Task: estimate the r2SCAN result for the (0001) surface of Zr16Cd5Ga5N8 (P-6m2).
Answer: r²SCAN adsorption energy of CO -0.35 eV

Q: What does r2SCAN give for the (0001) surface of ScHf₂N₂S₂ (R3̄m) (slab: large)?
A: The r²SCAN adsorption energy of CO is -2.32 eV.

Q: What does r2SCAN give for the (001) surface of CaIr₂Si₂ (I4/mmm) (slab: large)?
A: The r²SCAN adsorption energy of CO is -1.18 eV.

Task: estimate the r2SCAN result for the (211) surface of LaPd6ThS8 (Pm-3).
Answer: r²SCAN adsorption energy of CO -1.29 eV

Q: What does r2SCAN give for the (321) surface of Mg₃Pt₁₇Ga₄ (Pmmm)?
A: The r²SCAN adsorption energy of CO is -2.07 eV.

Task: estimate the r2SCAN result for the (110) surface of rutile VO2 (P42/mnm) (slab: large).
Answer: r²SCAN adsorption energy of CO -0.35 eV

Task: estimate the r2SCAN result for the (001) surface of LiIr₂Si₂ (I4/mmm) (slab: large).
Answer: r²SCAN adsorption energy of CO -0.41 eV

Task: estimate the r2SCAN result for the (12-32) surface of Li7Hf14N18 (P-3).
Answer: r²SCAN adsorption energy of CO -4.08 eV